DFT results

ZrOsIrAl (space group F$\bar{4}$3m) by PBEsol -> enthalpy of formation -0.73 eV/atom
CaAg$_{3}$Ga$_{2}$ (space group Cmmm) by PBEsol (remark: without LO-TO splitting) -> highest optical phonon frequency at Γ 231 1/cm
NbSnS$_{2}$Se$_{2}$ (space group P$\bar{6}$m2), pressure: 0.5 GPa by rVV10 -> minimum optical phonon frequency ω$_{min}$ at the Γ point (imaginary modes negative) 22.49 1/cm
tetragonal zircon BiVO$_{4}$ (space group I4$_{1}$/amd), (001)-plane biaxial strain: +2.25% by vdW-DF-cx -> minimum optical phonon frequency ω$_{min}$ at the Γ point (imaginary modes negative) 72.91 1/cm